First-principles data

tetragonal PtNi3Si8 (#123)
functional: GGA-PBE
volume: 14.2 Å³ per atom